DFT results

Within HSE06@PBE, an ultrathin sheet of Ga4In2Se3S3 (+3% uniaxial strain along a shortest lattice vector) is found to have a calculated minimum direct band gap of 2.689 eV.
Within GGA-PBE, SnMg2GeO6 (R3) is found to have a mean atomic volume of 10.9 A^3/atom.
Within GGA-PBEsol, TaSi (Cmmm) is found to have a mean atomic volume of 15.4 A^3/atom.
Within SevenNet-0+D3(BJ) (machine-learned potential), CdMnTe2 (R3m) (-0.75% uniaxial strain along [11-20]) (remark: not the ground state) is found to have a mean atomic volume of 32.4 A^3/atom.
Sn2InAu2Pd3 (Pmm2) was studied in GGA-PBEsol, where its ΔEf equals -0.30 eV atom⁻¹.
Within GGA-PBEsol, VCu4O4 (I-4) is found to have a density of states N(E) averaged over approximately EF ± 0.2 eV of 0.522 states/eV per atom.
Within GGA-PBE, InAuSi (I4mm) (on the lattice of CuInSi) is found to have a density of states N(E) averaged over approximately EF ± 0.2 eV of 0.369 states/eV per atom and a Fermi-surface average of vF of 11.25 10⁵ m/s.
Within r2SCAN meta-GGA, NiRu3 (P-6m2) is found to have a lowest zone-center optical phonon frequency (negative if imaginary) of 128.9 cm^-1.
Within PBE+D3(BJ), MoNbSSe3 (P3m1) (+1% uniaxial strain along [1-100]) is found to have a mean atomic volume of 19.8 A^3/atom.
InN (P-6m2) was studied in GGA-PBE, where its crystal density equals 7.876 g/cm^3, its average nearest-neighbor distance equals 2.391 Å, its lattice constant a equals 3.262 Å, its unit-cell parameter c equals 2.948 Å and its shortest In nearest-neighbor distance equals 2.391 Å. Experimentally, InN (wurtzite, P63mc) has a density of 6.88 g/cm³ (300 K).
Within WC, TiGeO4 (F-43m) (at 3 GPa) is found to have a mean atomic volume of 22.0 A^3/atom.
LiCaCrF6 (P-31c) (+6.75% shear strain between [1-100] and [0001]) was studied in GGA-PBEsol, where its average nearest-neighbor distance equals 1.946 Å, its d_min(Li–first shell) equals 1.976 Å and its longest Li bond length in the first coordination shell equals 2.060 Å.